Calculated properties

Task: estimate the r²SCAN result for CaPtGa4 (space group Cmcm).
Answer: average volume per atom 18.4 Å³/atom

Task: estimate the r2SCAN+rVV10 result for MgCN2 (11-20) covered by InF3 (10-14).
Answer: work of separation per unit area 1.56 J/m^2, shortest interatomic distance across the interface 1.90 Å and interface dipole Δ 2.00 eV

Q: What does r2SCAN+rVV10 give for Cu3NbS4 (110) covered by TiGa3 (001), lattice match 3?
A: The shortest interatomic distance across the interface is 2.29 Å and the interface dipole Δ is -1.51 eV.

Task: estimate the r2SCAN+rVV10 result for Pm-3m ZrIr3(110) on Fm-3m CoSi2(110), fit 2.
Answer: work of separation per unit area 5.13 J/m^2, shortest interatomic distance across the interface 2.35 Å and CPD -0.163 eV

Q: What does HSE06 with spin–orbit coupling give for the InAs/In0.25Al0.25Ga0.5As0.3125Sb0.6875 heterojunction, coherently strained to (001)-oriented In0.625Al0.375As?
A: The electron barrier from InAs into In0.25Al0.25Ga0.5As0.3125Sb0.6875 is 0.900 eV, the hole barrier from InAs into In0.25Al0.25Ga0.5As0.3125Sb0.6875 is -0.399 eV, the calculated band gap E_g of InAs is 0.319 eV and the calculated band gap E_g of In0.25Al0.25Ga0.5As0.3125Sb0.6875 is 0.819 eV.

Q: What does r²SCAN give for TlPbBi (space group Cmc21)?
A: The average volume per atom is 33.0 Å³/atom.

Task: estimate the r2SCAN+rVV10 result for Ag2BaSnS4 (100) covered by Ag (110).
Answer: shortest interatomic distance across the interface 2.44 Å and interface dipole Δ -0.758 eV

In the lab, ZnO (P63mc) shows a cohesive energy of 728.18 kJ/mol (enthalpy of atomisation at 298.15 K). In the lab, ZnO (hexagonal, P63mc) shows a density of 5.66 g/cm³.
Task: estimate the r²SCAN result for B3 zinc(II) oxide.
Answer: density 5.73 g cm⁻³, energy relative to competing phases 9 meV/atom and E_coh 3.78 eV per atom

Task: estimate the r2SCAN+rVV10 result for GaAs (100) covered by tetragonal BaTiO3 (100), lattice match 2.
Answer: work of separation per unit area 1.31 J/m^2, shortest interatomic distance across the interface 1.87 Å and interface dipole Δ -0.124 eV

Task: estimate the r2SCAN+rVV10 with HSE06 band edges result for LaYO3 (100) covered by Ca (111), lattice match 2 (remark: this method failed a lab check: a barrier's change between two metals on one substrate).
Answer: Schottky barrier height for electrons 1.54 eV and Schottky barrier height for holes 4.82 eV

Q: What does r2SCAN+rVV10 with HSE06 band edges give for the RbTmO2 (10-14)/LaScO3 (111) interface, lattice match 2 (remark: 4f levels left out)?
A: The hole barrier from RbTmO2 into LaScO3 is 0.384 eV and the electron barrier from LaScO3 into RbTmO2 is -0.339 eV.

Task: estimate the r2SCAN+rVV10 with HSE06 band edges result for CaHCl (001) covered by FeCo (110) (remark: this method failed a lab check: a barrier's change between two metals on one substrate).
Answer: Schottky barrier height for electrons 1.73 eV and Schottky barrier height for holes 3.19 eV